Simulation summary

Crystal	Space group	Functional	Remark	Formation energy from the elements [eV/atom]
Sr6Rh2Ag	P-31m	DFT-r2SCAN	-	-0.17
HfZr2TiS6O2	C2	DFT-HSE06	-	-1.81
Co2CuSn4	R-3m	DFT-PBEsol	-	-0.09
ScPt4Au	F-43m	DFT (LDA)	doubtful: it includes the strain energy of another functional's geometry	-0.54
In3P2As	P63mc	PET-OMat-S (machine-learned potential)	-	-0.22
YNi2SiP	I4mm	DFT-r2SCAN	-	-1.03
Ba5V5O14	P-3m1	r2SCAN+rVV10	-	-3.03
Co3NiIn12	Amm2	DFT-r2SCAN	-	-0.04
Ti2CoIr3	Pmn21	DFT (LDA)	doubtful: it includes the strain energy of another functional's geometry	-0.66
PrAu2Si2	I4/mmm	MACE-MPA-0 (machine-learned potential)	-	-0.63
Fe5Co3PtNi	P4mm	PET-OMat-S (machine-learned potential)	-	-0.06
CrMnSe4	P2/m	MACE-MPA-0 (machine-learned potential)	doubtful: it includes the strain energy of another functional's geometry	-0.47
ordered Ba0.5Ca0.5As	P-6m2	DFT-r2SCAN	-	-1.30
HgZn4Te5	Imm2	SG4	doubtful: it includes the strain energy of another functional's geometry	-0.30
AlIn3Ga2Te6	Cm	SCAN	doubtful: it includes the strain energy of another functional's geometry	-0.26
VSnS4	Pmn21	BEEF-vdW	doubtful: it includes the strain energy of another functional's geometry	-0.56
Ti4FePd3	P4/mmm	DFT (LDA)	doubtful: it includes the strain energy of another functional's geometry	-0.54
LaRuNAs	P4/nmm	DFT-PBEsol	-	-0.89
Mg4YAg	Pmma	DFT-HSE06	doubtful: it includes the strain energy of another functional's geometry	-0.15
Sc4InSnC2	P-6m2	DFT-HSE06	doubtful: it includes the strain energy of another functional's geometry	-0.76
SmTlTe2	R-3m	MACE-MPA-0 (machine-learned potential)	-	-1.11
BaTiS4	C2/c	PET-MAD-S 1.6 (machine-learned potential)	-	-1.58
SrCa3Ge2	Pmc21	DFT-PBEsol	-	-0.63
Ti3CoZn2	P4/mmm	MACE-MPA-0 (machine-learned potential)	-	-0.24